Calculated properties

- Al (space group Fm3̄m), W_Al-N_i pair, cell with 108 lattice sites, defect–defect distance 4.29 Å, 1 bridging host atom, N 4-fold coordinated to Al: DFT (r2SCAN) d_min(N-Al) 1.85 Å